First-principles data

Compound & Symmetry & Case & Theory & Remark & Result \\
\hline
cubic ZrRuNiGa & #216 & - & MACE-MPA-0 (machine-learned potential) & without LO-TO splitting & maximum zone-center phonon frequency (no LO-TO splitting) 197 cm^-1 \\
hexagonal TaAu$_2$ & #191 & - & PBEsol+SOC & - & electronic DOS in a window of about ±0.2 eV centered on the Fermi energy 0.319 states/eV per atom; average electron speed at the Fermi level 6.463 10⁵ m/s; Voigt–Reuss–Hill shear modulus 73.10 GPa; modulus of elasticity (Hill average) 197.6 GPa; C11 359.3 GPa; C12 193.4 GPa \\
tetragonal Zn$_3$WN$_4$ & #121 & (100) in-plane biaxial strain of -2% & LDA & - & ΔE vs. the undeformed cell 5.892 meV per atom; mean in-plane stress σ$_∥$ (positive = tensile) -4.065 GPa \\
monoclinic Rb$_2$LuScS$_4$ & #10 & - & MACE-MPA-0 (machine-learned potential) & - & lowest ω$_{opt}$(Γ) (< 0 if imaginary) 60.79 cm^-1 \\
trigonal Na$_2$Mg$_2$Si$_2$O$_7$ & #162 & - & GGA-PBEsol & - & C33 288.0 GPa; C44 42.95 GPa; Poisson's ratio (Voigt–Reuss–Hill average) 0.265; polycrystalline longitudinal elastic wave velocity v$_l$ 8.097 km s⁻¹; polycrystalline transverse sound velocity 4.579 km s⁻¹; Debye temperature (elastic) 687.0 K \\
cubic Mg$_6$GeO$_8$ & #225 & under 12 GPa & r²SCAN & - & a 8.185 Å; calculated density 4.197 g/cm3; ⟨d$_{NN}$⟩ 1.974 Å; d$_{min}$(O–first shell) 1.892 Å; d$_{max}$ from O to its first coordination shell 2.052 Å; volume change -6.524 % \\
cubic NiZrF$_6$ & #225 & - & HSE & - & cell volume per atom 16.1 Å^3/atom \\
tetragonal MgSc$_2$Ti & #123 & - & HSE & - & calculated band gap 0.00 eV \\
trigonal WTi$_2$SiC$_4$ & #156 & - & PET-OMat-S (machine-learned potential) & - & formation enthalpy 0.04 eV atom⁻¹ \\
brownmillerite Sr$_2$In$_2$O$_5$ & #46 & +1.6% strain along [100], no Poisson relaxation & r²SCAN & - & lowest ω$_{opt}$(Γ) (< 0 if imaginary) 52.38 cm^-1; average ε$_∞$ 3.872; direction-averaged n(0) 1.968 \\
chalcopyrite MgGeP$_2$ & - & +2.4% strain along [001], no Poisson relaxation & r²SCAN & - & ⟨d$_{NN}$⟩ 2.402 Å; d$_{min}$(Mg–first shell) 2.557 Å; d$_{max}$ from Mg to its first coordination shell 2.557 Å \\
orthorhombic SrPtO$_3$ & #63 & - & HSE & - & lowest ω$_{opt}$(Γ) (< 0 if imaginary) 106.9 cm^-1 \\
Hf3VN4 & Pmm2 & - & GGA-PBEsol & - & K$_0$ 281 GPa \\
L12 PtPd$_3$ & - & (001) in-plane biaxial strain of -1% & MS-B86bl & doubtful & average electron speed at the Fermi level 2.624 10⁵ m/s \\
tetragonal CaMgLi & #107 & - & HSE12s & - & cell volume per atom 28.2 Å^3/atom \\
cubic Zr$_3$VO & #221 & - & SCAN+rVV10 & - & electronic DOS in a window of about ±0.2 eV centered on the Fermi energy 0.719 states/eV per atom \\
ScHfB4 & Immm & - & r²SCAN & - & electronic DOS in a window of about ±0.2 eV centered on the Fermi energy 0.185 states/eV per atom; orientationally averaged unscreened plasma frequency 5.450 eV; orientation-averaged ρλ product 12.94 10⁻¹⁶ Ω m² \\
monoclinic Li$_2$CdSnTe$_3$Se & #8 & - & TASK & doubtful & hole effective mass (harmonic mean over directions) 0.520 m_0 \\
Y2ScZn3 & P4/mmm & - & WC & - & electronic DOS in a window of about ±0.2 eV centered on the Fermi energy 1.106 states/eV per atom \\
Sc3Cu2Sn3 & P-62m & - & GAM & - & electronic DOS in a window of about ±0.2 eV centered on the Fermi energy 0.652 states/eV per atom \\
monoclinic InGaY$_4$As$_6$ & #8 & - & HISS & - & calculated band gap 0.19 eV \\
Mo$_2$TiWTe$_8$ & Pmm2 & - & mBEEF & doubtful: it includes the strain energy of another functional's geometry & formation enthalpy -0.29 eV atom⁻¹ \\
rhombohedral SrLaSbS & #160 & - & SevenNet-0 (machine-learned potential) & - & Voigt–Reuss–Hill shear modulus 19.69 GPa; modulus of elasticity (Hill average) 51.86 GPa; C11 68.68 GPa; C12 33.58 GPa; C13 36.86 GPa; C33 74.43 GPa \\
orthorhombic RuFeO$_3$ & #38 & - & PBEsol+SOC & not the ground state & electronic DOS in a window of about ±0.2 eV centered on the Fermi energy 0.760 states/eV per atom; largest on-site spin moment 3.193 μ_B; maximum absolute m$_{orb}$ over all atomic sites 0.091 μ_B \\
monoclinic YGe & #11 & - & HSEsol & - & electronic DOS in a window of about ±0.4 eV centered on the Fermi energy 0.396 states/eV per atom; highest zone-center phonon frequency of the computed cell 217.9 cm^-1 \\
trigonal Sn$_3$Se$_4$Te$_2$ & #164 & +0.8% axial strain in the [11$\bar{2}$0] direction & r2SCAN+D3(BJ) & without LO-TO splitting & maximum zone-center phonon frequency (no LO-TO splitting) 242 cm^-1 \\
tetragonal Al$_5$As$_4$Sb & #119 & - & GGA-PBEsol & - & cell volume per atom 24.1 Å^3/atom \\
MgCN2 & R-3m & - & GGA-PBEsol & - & cell volume per atom 10.9 Å^3/atom \\
tetragonal RuRh$_2$Al$_3$ & #123 & - & PET-OMAD-S (machine-learned potential) & - & lowest ω$_{opt}$(Γ) (< 0 if imaginary) 117.2 cm^-1 \\
tetragonal MoRuRhSi & #139 & - & PET-OMat-S (machine-learned potential) & - & cell volume per atom 13.7 Å^3/atom \\
Ca3STe2 & I4/mmm & on the lattice of Sr3STe2 & SCAN+rVV10 & - & calculated band gap 2.33 eV \\
tetragonal CaZnSSe & #115 & - & N12 & - & calculated band gap 1.90 eV \\